Simulation summary

- CeCo9Si4 (space group I4/mcm): DFT (r2SCAN) (remark: the magnetic order is undecided) magnetization M 0.8 μB/atom
- Ga2 Ge1 N4 Zn1 (space group Pmn2_1, no. 31): DFT-PBE E_form -0.3 eV/atom
- LiMn2FeF8 (space group P-1), start: HSE06: G0W0 from HSE06 HSE06+G0W0 band gap 4.97 eV, smallest direct QP gap between same-spin bands from one-shot GW on HSE06 4.99 eV, CBM exchange splitting (G0W0, HSE06 starting point) 2.60 eV, VBM exchange splitting ΔEex (G₀W₀/HSE06) 2.41 eV
- Bi1 Gd3 (space group Pm-3m, no. 221): DFT (r2SCAN) density 9.32 g/cm^3, cohesive energy of the solid 4.11 eV/atom, total DOS at the Fermi energy 0.81 per eV per atom